1. scission of RhCl* to Rh* + Cl* on MnP-structured RhSi(011) with Si termination (axes b < a < c): r²SCAN+rVV10//rev-vdW-DF2 (remark: the same calculation in rev-vdW-DF2 missed its lab check) E_a from the adsorbed reactant 0.34 eV
2. scission of CHCHCHCHC* into CCHCHCHC* and H* on γ-TiAl(110) terminated by Al: r²SCAN+rVV10//rev-vdW-DF2 (remark: the same calculation in rev-vdW-DF2 missed its lab check; the slab's lower magnetic state isn't used) E_a from the adsorbed reactant 0.34 eV
3. reaction TaNCl* → TaN* + Cl* on N-terminated ε-TaN(10-11): RPBE//rev-vdW-DF2 E_a from the adsorbed reactant 0.61 eV
4. reaction star-C4* → CCC* + C* on Ni/Si-terminated NiSi(111), star-C4: three bare carbon atoms around a fourth: r²SCAN+rVV10//rev-vdW-DF2 (remark: the same calculation in rev-vdW-DF2 missed its lab check; the surface itself rearranges) E_a from the adsorbed reactant 1.33 eV
5. dissociation of adsorbed Al(Me-amd)Cl2 into adsorbed AlCl2 and adsorbed Me-amd on the Al/Ni-terminated (110) surface of NiAl, Me-amd: N,N'-dimethylacetamidinate: r²SCAN+rVV10//rev-vdW-DF2 (remark: the same calculation in rev-vdW-DF2 missed its lab check; the top lies below the separated reactants or products) E_a from the adsorbed reactant 0.28 eV, E_TS relative to the gas-phase reactant -1.37 eV
6. reaction Ti(N(CH3)2)(NH3)* → Ti(N(CH3)2)(NH2)* + H* on N/Ti-terminated TiN(100): rev-vdW-DF2 (remark: this method missed its lab check; the barrier may be too low, as DFT didn't follow the whole path) E_a from the adsorbed reactant 0.39 eV
7. WOF4* → WF4* + O* on W(110): RPBE//rev-vdW-DF2 E_a from the adsorbed reactant 0.20 eV, E_TS relative to the gas-phase reactant -1.25 eV
8. CCOH* → CCO* + H* on Ru(0001): rev-vdW-DF2 (remark: this method missed its lab check) E_a from the adsorbed reactant 1.05 eV
9. surface decomposition of SiHCH3* to SiCH3* + H* on the Si termination of CoSi2(111): rev-vdW-DF2 (remark: this method missed its lab check; the barrier may be too low, as DFT didn't follow the whole path) E_a from the adsorbed reactant 0.82 eV
10. the reaction Al(Me-amd)(CH3)2* → Al(Me-amd)(CH3)* + CH3* on Ni(111), Me-amd: N,N'-dimethylacetamidinate: RPBE//rev-vdW-DF2 (remark: the reactant is unbound in this method, so this means little) E_a from the adsorbed reactant 0.23 eV
11. decomposition of adsorbed HI to adsorbed atomic H and I on silicon-terminated IrSi(011) (b < a < c axis convention): RPBE//rev-vdW-DF2 (remark: the saddle is mainly another motion than the bond's breaking; the reactant is unbound in this method, so this means little) E_a from the adsorbed reactant 0.07 eV
12. C2H5(ads) → CH3(ads) + CH2(ads) on Al-terminated theta-CuAl2(001): RPBE//rev-vdW-DF2 E_a from the adsorbed reactant 1.87 eV